pristine (10-10)-oriented slab of wurtzite-phase ZnO, surface O atom (bonded to 2 Zn, and to Si of the adsorbate; 0.5 Å above the adsorbate-free surface's top heavy atom) beside the adsorbed product of the step SiH3* → SiH2* + H* (earlier: SiH3(NiPr2) dissociates at its bond to NiPr2), coverage 0.75 per nm² by r²SCAN ΔSCF on r²SCAN+rVV10 geometries (remark: its lab check passed, but had no case like this; the product may have lower forms) -> O 1s BE (vs. E_vac of the adsorbate-free surface, one-point calibration to experiment) 536.38 eV, O 1s core-level shift with respect to the substrate line 0.91 eV, O 1s initial-state shift vs. the substrate line 0.42 eV, relaxation contribution to the O 1s chemical shift with respect to the substrate peak 0.49 eV
hydroxylated m-HfO2(001) with 7.6 bridging OH/nm², band of the O-H stretch of OH bonded to two Hf (one mode per cell) at the reacting site after the step O-H* + MoO2Cl2 → O-MoO2Cl* + HCl, 1.1 nm² cell by rev-vdW-DF2 (remark: not checked against measurements; the product may have lower forms) -> IR intensity per cell with the field normal to the surface 28 km/mol
β-Si3N4 (0001) slab with 6.0 surface NH2 and 6.0 surface NH per square nanometer, etch step (*N)2(*NH)Si(NH2) + HF(g) + HF(g) → (*N)(*NH)SiF(NH2) + *NH + HF(g) (HF breaking the Si-N back bond (to *N), with a second HF as the proton's relay), 1.50 nm² cell by ωB97M-V//r²SCAN+rVV10 with a CCSD(T) cluster correction (remark: r2SCAN+rVV10 missed its lab check on barriers; a higher saddle may lie on the way; the saddle covers only a later part of the step; the saddle covers only part of the step) -> reverse activation barrier relative to an intermediate 0.20 eV
diffusion of the pair of substitutional B and a vacancy on Si sites along the coincidence interface of Si-terminated NiSi2(111) with O-terminated α-quartz SiO2(0001), matched at 7:4 surface cells, rotated by 19.1°, SiO2 strained by 2.4% and 2.4% by r²SCAN (remark: this method missed its lab check; an idealized interface; a lower path may exist) -> ΔEm ([-101]) 2.70 eV, ΔEm ([1-21]) 2.70 eV, lowest-direction migration energy relative to bulk 1.15 eV, migration barrier in the easiest direction minus the bulk's, plus the segregation energy 0.75 eV